Simulation summary

Q: What does DFT (LDA) give for HfO2 in the monoclinic P21/c structure, cation sublattice 12.5% occupied by V and 3.12% vacant to compensate the dopant charge (stress-free, one quasi-random Hf27V4O64 cell) (remark: not checked against measurements)?
A: The E − E_Pca2_1 is -54.9 meV per formula unit.

Q: What does r²SCAN+rVV10 give for Y-doped monoclinic HfO2 (P21/c) with Y on 6.25% of cation sites and charge-compensating vacancies on 1.56% of O sites (stress-free, one quasi-random Hf30Y2O63 cell) (remark: not checked against measurements)?
A: The E − E_Pca2_1 is -33.4 meV per formula unit.

Q: What does HSE06 on r²SCAN+rVV10 geometries give for monoclinic (P21/c) ZrO2 with Y on 6.25% of the cation sites, Ga on 6.25% of the cation sites and compensating vacancies on 3.12% of the O sites (stress-free, one quasi-random Zr28Y2Ga2O62 cell) (remark: not checked against measurements)?
A: The E − E_Pca2_1 is -45.4 meV per formula unit.

Q: What does HSE06 on r²SCAN+rVV10 geometries give for lead-doped tetragonal Hf0.5Zr0.5O2 (space group P42/nmc) with Pb on 6.25% of its cation sites and compensating vacancies on 3.12% of its O sites (stress-free, one quasi-random Hf15Zr15Pb2O62 cell) (remark: the same calculation in r2SCAN+rVV10 missed its lab check; the tetragonal cell is distorted, and is tetragonal only on average)?
A: The E − E_Pca2_1 is 5.7 meV per formula unit.

Task: estimate the DFT-r2SCAN result for non-polar orthorhombic (Pbcn) HfO2 with Lu on 12.5% of the cation sites and Nb on 12.5% of the cation sites (stress-free, one quasi-random Hf24Lu4Nb4O64 cell) (remark: not checked against measurements).
Answer: E − E_Pca2_1 8.1 meV per formula unit

Task: estimate the DFT (LDA) result for non-polar orthorhombic HfO2 (space group Pbcn) co-doped with 3.12 cat.% Sc and 3.12 cat.% Ta (stress-free, one quasi-random Hf30ScTaO64 cell) (remark: not checked against measurements).
Answer: E − E_Pca2_1 116.6 meV per formula unit

Q: What does r²SCAN+rVV10 give for monoclinic ZrO2, space group P21/c, with In on 12.5% and Nb on 12.5% of cation sites (stress-free, one quasi-random Zr24In4Nb4O64 cell) (remark: not checked against measurements)?
A: The E − E_Pca2_1 is -22.2 meV per formula unit.

Task: estimate the HSE06 on r²SCAN+rVV10 geometries result for antipolar orthorhombic Hf0.5Zr0.5O2 (space group Pbca) with substitutional germanium at 3.12% of cation sites and charge-uncompensated vacancies at 3.12% of O sites (stress-free, one quasi-random Zr16Hf15GeO62 cell) (remark: not checked against measurements).
Answer: E − E_Pca2_1 3.0 meV per formula unit